{"formula": "CuAl3P2Se2", "sg": "P-4m2", "xc": "DD-RSH-CAM with spin-orbit coupling", "calculated excess of the smallest direct bandgap over the fundamental bandgap at the DD-RSH-CAM level [eV]": 0.00}
{"formula": "MgSi2O5", "sg": "Pbam", "xc": "DD-RSH-CAM", "calculated excess of the smallest direct bandgap over the fundamental bandgap at the DD-RSH-CAM level [eV]": 0.00}
{"formula": "M-type lutetium tantalate", "sg": "C2/c", "xc": "DD-RSH-CAM with spin-orbit coupling", "calculated excess of the smallest direct bandgap over the fundamental bandgap at the DD-RSH-CAM level [eV]": 0.14}
{"formula": "Ba2ThSe4", "sg": "Pbam", "xc": "DD-RSH-CAM with spin-orbit coupling", "calculated excess of the smallest direct bandgap over the fundamental bandgap at the DD-RSH-CAM level [eV]": 0.00}
{"formula": "Sr6CdZr(BO3)6", "sg": "R-3", "xc": "DD-RSH-CAM with spin-orbit coupling", "calculated excess of the smallest direct bandgap over the fundamental bandgap at the DD-RSH-CAM level [eV]": 0.08}
{"formula": "ordered Mg0.25Zn0.75Te", "sg": "I-42m", "xc": "DD-RSH-CAM with spin-orbit coupling", "calculated excess of the smallest direct bandgap over the fundamental bandgap at the DD-RSH-CAM level [eV]": 0.00}
{"formula": "CdZn2Se3", "sg": "Cc", "xc": "DD-RSH-CAM with spin-orbit coupling", "calculated excess of the smallest direct bandgap over the fundamental bandgap at the DD-RSH-CAM level [eV]": 0.00}
{"formula": "ZnGeTeO6", "sg": "P312", "xc": "DD-RSH-CAM with spin-orbit coupling", "calculated excess of the smallest direct bandgap over the fundamental bandgap at the DD-RSH-CAM level [eV]": 0.09}
{"formula": "Ag2Al2SeS3", "sg": "C2", "xc": "DD-RSH-CAM with spin-orbit coupling", "calculated excess of the smallest direct bandgap over the fundamental bandgap at the DD-RSH-CAM level [eV]": 0.04}
{"formula": "MgHfN2", "sg": "R-3m", "xc": "DD-RSH-CAM with spin-orbit coupling", "calculated excess of the smallest direct bandgap over the fundamental bandgap at the DD-RSH-CAM level [eV]": 1.20}
{"formula": "Ra4OF6", "sg": "P42/nmc", "xc": "DD-RSH-CAM with spin-orbit coupling", "calculated excess of the smallest direct bandgap over the fundamental bandgap at the DD-RSH-CAM level [eV]": 0.00}
{"formula": "ZnBe3Te4", "sg": "I-42m", "xc": "DD-RSH-CAM with spin-orbit coupling", "calculated excess of the smallest direct bandgap over the fundamental bandgap at the DD-RSH-CAM level [eV]": 0.00}
{"formula": "Rb2AgLuF6", "sg": "I4/m", "xc": "DD-RSH-CAM with spin-orbit coupling", "calculated excess of the smallest direct bandgap over the fundamental bandgap at the DD-RSH-CAM level [eV]": 0.22}
{"formula": "RaSc2F8", "sg": "C2/m", "xc": "DD-RSH-CAM with spin-orbit coupling", "calculated excess of the smallest direct bandgap over the fundamental bandgap at the DD-RSH-CAM level [eV]": 0.00}
{"formula": "Cu2MgGeSe4", "sg": "I-4", "xc": "DD-RSH-CAM with spin-orbit coupling", "calculated excess of the smallest direct bandgap over the fundamental bandgap at the DD-RSH-CAM level [eV]": 0.00}
{"formula": "defect chalcopyrite zinc indium telluride", "xc": "DD-RSH-CAM with spin-orbit coupling", "calculated excess of the smallest direct bandgap over the fundamental bandgap at the DD-RSH-CAM level [eV]": 0.00}
{"formula": "chalcopyrite BeSnAs2", "sg": "I-42d", "xc": "DD-RSH-CAM with spin-orbit coupling", "calculated excess of the smallest direct bandgap over the fundamental bandgap at the DD-RSH-CAM level [eV]": 0.17}
{"formula": "La3GaO6", "sg": "Cmc21", "xc": "DD-RSH-CAM with spin-orbit coupling", "calculated excess of the smallest direct bandgap over the fundamental bandgap at the DD-RSH-CAM level [eV]": 0.14}
{"formula": "Zn4B6O13", "sg": "I-43m", "xc": "DD-RSH-CAM with spin-orbit coupling", "calculated excess of the smallest direct bandgap over the fundamental bandgap at the DD-RSH-CAM level [eV]": 0.20}
{"formula": "Sc4C3", "sg": "I-43d", "xc": "DD-RSH-CAM", "calculated excess of the smallest direct bandgap over the fundamental bandgap at the DD-RSH-CAM level [eV]": 0.00}
{"formula": "BaZnPF", "sg": "P4/nmm", "xc": "DD-RSH-CAM with spin-orbit coupling", "calculated excess of the smallest direct bandgap over the fundamental bandgap at the DD-RSH-CAM level [eV]": 0.00}
{"formula": "delafossite copper scandium oxide", "sg": "R-3m", "xc": "DD-RSH-CAM with spin-orbit coupling", "calculated excess of the smallest direct bandgap over the fundamental bandgap at the DD-RSH-CAM level [eV]": 0.12}
{"formula": "Ag2MgSiTe4", "sg": "I-4", "xc": "DD-RSH-CAM with spin-orbit coupling", "calculated excess of the smallest direct bandgap over the fundamental bandgap at the DD-RSH-CAM level [eV]": 0.00}
{"formula": "Lu3SbO7", "sg": "Cmcm", "xc": "DD-RSH-CAM with spin-orbit coupling", "calculated excess of the smallest direct bandgap over the fundamental bandgap at the DD-RSH-CAM level [eV]": 0.29}